First-principles data

RhCu4Ag4 (I4/mmm); MACE-MPA-0 (machine-learned potential); ΘD (elastic): 271.2 K